single molybdenum adatom on Al(111) whose surface layer is a quarter Ag | RPBE (remark: the same calculation in r2SCAN+rVV10 missed its lab check on metal adatoms; a lower site may have been missed; the adatom is metastable, as it's lower once it enters or rearranges the surface; functionals disagree on its spin; the added element's arrangement is assumed) | adatom binding energy relative to the free atom (negative = bound) -2.388 eV